{"compound": "amorphous indium gallium oxide with an atomic In:Ga ratio of 1:2", "system": "Ga atom (bonded to 5 O; 2.84 Å from the defect) at an O vacancy holding one H (charge +1; as H on metal; the missing O was bonded to 1 In and 2 Ga; nearest metals Ga at 1.9 Å, In at 2.3 Å, Ga at 2.5 Å, Ga at 2.8 Å and Ga at 3.5 Å)", "method": "LAK on r2SCAN geometries", "remark": "such values missed their lab check; a learned potential made the glass", "⁷¹Ga C_Q [MHz]": 9.8}